When the tantalum aluminum germanide Ta4AlGe (space group I422, no. 97) is calculated with PBEsol, the calculated bandgap energy is 0.00 eV. We ran GW (G0W0@PBEsol) on KPtO6I (space group P312, no. 149) and found that its calculated bandgap energy is 4.00 eV. We ran B1WC on the gallium oxide Ga2O3 (space group R3m, no. 160) (-1% biaxial strain in the (0001) plane) and found that its calculated bandgap energy is 3.59 eV. Experiment gives unstrained Ga2O3 (C2/m) a band gap of 4.7 eV (approximate value). When CdAl2SeTe3 (space group P1, no. 1) (+1.5% uniaxial strain along [010]) is calculated with DD-RSH-CAM, the calculated bandgap energy is 2.71 eV. We ran HSE06 on NbPt2 intermetallic (space group Immm, no. 71) (+1% uniaxial strain along [010]) and found that its calculated bandgap energy is 0.00 eV. When GeSi4C5 (space group R3m, no. 160) (on the lattice of SnSi4C5) is calculated with GFN1-xTB (tight binding), the calculated bandgap energy is 1.97 eV. When SrCdAsI (space group R-3m, no. 166) (+2% biaxial strain in the (0001) plane, other dimensions held) is calculated with CAM-B3LYP (remark: doubtful: the k-mesh, or the interpolation on it, may be too coarse), the calculated bandgap energy is 4.11 eV. We ran HSE06 on the molybdenum ruthenium rhodium silicide Mo2RuRh3Si2 (space group I4mm, no. 107) (-2.4% uniaxial strain along [110], other dimensions held) and found that its calculated bandgap energy is 0.00 eV. When Ce2O2S (space group P-3m1, no. 164) is calculated with HSE06 (remark: doubtful), the calculated bandgap energy is 2.33 eV. We ran HSE06+D3(BJ) on BiGa3S2Te4 (space group R3m, no. 160) and found that its calculated bandgap energy is 0.00 eV. When Al3P2As (space group I-4m2) (+1% biaxial strain in the (001) plane) is calculated with SCAN, the calculated bandgap energy is 1.75 eV. When Cu2SnSiO6 (space group Pmm2, no. 25) is calculated with HSE06+D3(BJ) (remark: not the ground state), the calculated bandgap energy is 2.73 eV. When Heusler MnNi2Sb is calculated with LDA (VWN), the calculated bandgap energy is 0.00 eV. When NiAs-type RhBi (space group P63/mmc, no. 194) is calculated with HSE06, the calculated bandgap energy is 0.00 eV. In experiments on it, the band gap is 0 eV (B8_1, a metal, no gap). When Ga5P4Sb (space group R3m, no. 160) (at 3 GPa) is calculated with HISS+SOC, the calculated bandgap energy is 0.61 eV. When the chromium silicide Cr3Si (space group Fm-3m, no. 225) (-0.8% uniaxial strain along [001]) is calculated with r2SCAN (remark: doubtful), the calculated bandgap energy is 0.00 eV. Experimentally, unstrained Cr3Si (A15, Pm-3n) has a band gap of 0 eV (metallic, no gap).